crystal & symmetry & system & theory & remark & result \\
\hline
hydroxylated hexagonal La2O3(0001), with 10.0 OH per nm² & - & reaction O-H* + O-AlMe2* → (O)2AlMe* + CH4 (later ligand exchange; following O-H* + AlMe3 → O-AlMe2* + CH4; the grafted Al is bonded to one O and one OH of the surface), 1.20 nm² cell & rev-vdW-DF2//r2SCAN+rVV10 & r2SCAN+rVV10 missed its lab check on barriers; may be largely strain; other bonds change too & activation energy barrier (E$_{a}$) 1.15 eV; reverse activation energy from the adsorbed products 1.43 eV \\
ordered In$_{0.5}$Ga$_{0.5}$As & - & struck In lattice atom, CuAu-ordered zinc blende structure, bonded to 4 As, 144-atom cell at 0 K, kicked about 3° off [-1-1-1], 67° from pointing at a bonded neighbour, on a line that passes 2.1 Å from the As atom 4.3 Å ahead & r2SCAN molecular dynamics & not checked against measurements; may be off, as a trajectory didn't conserve energy well & displacement threshold T$_{d}$ for residual damage of any type 8.69 eV; TDE for Frenkel pair production (PKA or any other atom) 8.69 eV \\
amorphous In-Ga-Zn oxide (In:Ga:Zn = 3:2:1) & - & Zn atom (bonded to 5 O; 3.85 Å from the defect) at an O vacancy holding two H (charge +2; as one H on metal and a hydroxyl; the missing O was bonded to 2 In and 1 Ga; nearest metals In at 2.0 Å, In at 2.1 Å, Ga at 2.8 Å, Ga at 3.0 Å and Ga at 3.4 Å) & r2SCAN meta-GGA & such values missed their lab check; a learned potential made the glass & ⁶⁷Zn NMR quadrupolar coupling parameter C_Q 21.4 MHz; asymmetry parameter η of the electric field gradient tensor 0.65 \\
4H-SiC(0001), with one OH on each top Si atom & - & F atom (in CHF2; bonded to C; one of 2 alike) of reacted CF2 (turned into CHF2 (with H from the slab, on O)), coverage 1.02 per nm² & PBEsol ΔSCF on r2SCAN+rVV10 geometries & not checked against measurements; an idealized termination; other products may be lower & F 1s binding energy minus that of F bonded to C in gaseous CF$_{2}$ -3.70 eV \\
HfO$_{2}$ (polar orthorhombic Pca2₁) doped with Gd on 6.25% of the cation sublattice and charge-balanced by vacancies on 1.56% of O sites & - & (111) film at -2% biaxial strain, one quasi-random Hf30Gd2O63 cell, uniform polarization reversal with oxygen crossing the cation planes, through Pbcm & r2SCAN meta-GGA & the same calculation in r2SCAN+rVV10 missed its lab check; real films switch at far lower fields & homogeneous-switching coercive field from the path's steepest slope, forward 17.4 MV/cm; intrinsic coercive field from the maximum slope of the switching path, backward 17.5 MV/cm \\
cubic Sc2O3 & Ia-3 & W migration by the interstitial mechanism, path: the lowest for long-range travel, charge +2 & HSE06 hybrid DFT & the supercell may bias an open shell's anisotropy; not checked against measurements & minimum ∂E$_{m}$/∂ε$_{biax}$ over orientations, (001) plane, tensile strain positive -136 meV/%; dE_m/dε for in-plane biaxial strain, (001) plane (ε > 0 in tension, max. over orientations) 154 meV/%; min. dE_m/dε over orientations (uniaxial stress ∥ [110], tensile ε > 0) -93 meV/%; max. dE_m/dε over orientations (uniaxial stress ∥ [110], tensile ε > 0) 148 meV/% \\
thermal ALD of RhSi on Si-terminated MnP-type RhSi(011) (axes b < a < c) from [RhCl(CO)2]2, then SiH4, then H2 & - & doses: 10 Pa for 2 s then 100 Pa for 10 s then 100 Pa for 10 s, with 5 s purges & a mean-field microkinetic model on optB88-vdW//rev-vdW-DF2 (worse than guessing on published processes) & this model missed its lab check; growth from the precursor alone may be false; the model has no sink for the precursor's carbon, so any that stays limits growth; some by-products' volatility is assumed; saturation is unsure, as dense layers rebuild the surface; no growth of RhSi; that may be false, as this functional puts deposition too far uphill & net Rh loading per cycle at T = 100 °C 0.031 atoms/nm²; net Si loading per cycle at T = 100 °C 0.041 atoms/nm² \\
α-Ga$_{2}$O$_{3}$ (R-3c) doped with Zr on 1.56% of the Ga sites (6.5×10²⁰ cm⁻³) & - & periodic array of neutral dopants, at the undoped r2SCAN lattice, no spin-orbit coupling & TASK on r2SCAN geometries & not checked against measurements & Fermi level position with respect to the conduction band edge (E$_{F}$ − E$_{c}$) 0.808 eV \\
diamond cubic silicon & Fd$\bar{3}$m & substitutional gallium paired with substitutional selenium, in its lowest form at each charge & HSE06 hybrid DFT & - & defect relaxation volume for q = 0 7.3 Å3; strain derivative of the formation energy in charge state 0 under tensile biaxial strain in the (001) plane -56 meV/%; lowest slope of formation energy vs. tensile strain among defect orientations, uniaxial stress along [110], charge 0 -39 meV/%; dE_f/dε for uniaxial stress ∥ [110] (ε > 0 in tension, q = 0, max. over orientations) -13 meV/% \\
the gas-phase insertion MoH2(EtCp)2 + SiF2 → MoH(SiHF2)(EtCp)2 & - & - & ωB97M-V//ωB97X-D3(BJ) & this method missed its lab check on transition metals' reaction enthalpies & enthalpy change of the reaction at 298 K -194.1 kJ mol⁻¹; Gibbs free energy of reaction at 100 °C and 1 bar -123.1 kJ mol⁻¹; Gibbs free energy of reaction at 200 °C and 1 bar -103.7 kJ mol⁻¹; Gibbs free energy of reaction at 300 °C and 1 bar -84.5 kJ mol⁻¹; Gibbs free energy of reaction at 400 °C and 1 bar -65.3 kJ mol⁻¹ \\
the reaction MoH2(Cp)* → MoH(Cp)* + H* on Mo/Si-terminated tetragonal MoSi2(110) & - & - & rev-vdW-DF2 & - & d(Mo–H) at the transition state for the bond being cleaved 2.97 angstrom; transition-state imaginary-mode wavenumber with immobile slab atoms, sign dropped 394 1/cm; net atomic Bader charges summed over the adsorbate in the transition state -0.59 e; ZPE correction to E$_{a}$,fwd -0.04 eV \\
TaCl$_{5}$ on the bare tantalum (110) surface & - & coverage 0.81 per nm², intact & r2SCAN+rVV10 & at best metastable, as a reacted form is lower in r2SCAN+rVV10 & shortest bond length between adsorbate Ta and surface Ta 2.68 angstrom; shortest Cl-Ta bond length between adsorbate and surface 2.61 angstrom; maximum change in Ta–Cl bond length upon adsorption 0.291 angstrom \\